First-principles data

RhSn2 [Fm-3m] / DFT (LDA) / formation energy: -0.46 eV per atom
MgIrGa [I4mm], +2% biaxial strain in the (001) plane / PET-OMat-S (machine-learned potential) / energy relative to the unstrained cell: 4.771 meV/atom / mean in-plane stress, positive in tension: 2.483 GPa
Na2LiSb [F-43m] / MACE-MPA-0 (machine-learned potential) / shear modulus (Hill average): 15.01 GPa / Young's modulus (Hill average): 38.44 GPa / elastic constant C11: 40.78 GPa / elastic constant C12: 23.41 GPa / elastic constant C44: 21.64 GPa / Poisson's ratio (Hill average): 0.281
Fr2AsCl5 [I4mm] / DFT-HSE06 / calculated band gap: 4.18 eV